DFT results

compound; case; theory; remark; result
O-vacancy complex with 2 N in place of 2 neighboring O, near the interface between amorphous Al2O3 and the amorphous In3GaZn2O8 beneath it; 0.4 Å into the amorphous Al2O3 from interface 1; HISS; "one site in one model; the same calculation in HSE06 missed its lab check"; Et − Ev (+1/0), a-In3GaZn2O8 2.13 eV
interstitial oxygen near the interface between amorphous HfO2 and the underlying amorphous In3GaZn2O8; 0.4 Å into the amorphous In3GaZn2O8 from interface 1, bonded to 1 Hf + 1 O + 2 Zn at charge 0, bonded to 2 In + 2 Zn at charge -2; TASK; "one site in one model; a metastable level in HSE06; the glass itself may hold the carrier; not converged with the cell's size; the same calculation in HSE06 missed its lab check"; "Et − Ev (0/-1), a-In3GaZn2O8 0.78 eV; Et − Ev (-1/-2), a-In3GaZn2O8 0.13 eV"